HISS predicts that Ta substituting for Hf in Mg2HfZrRh4 in P4/mmm (1 in 4) has a density of states within about 0.4 eV of the Fermi level of 0.209 states/eV per atom.

HSE06 predicts that the (11-20) surface of CdInPSe in R3m (8.4 Å film) has an electron affinity of 3.90 eV.

HSE06 predicts that a (10-10)-oriented AlSnO3 surface in No. 162 (thickness t = 8.6 Å) has an ionization potential of 7.95 eV.

PET-OMat-S (machine-learned potential) gives Ta4WRu in No. 123 a bulk modulus of 222 GPa.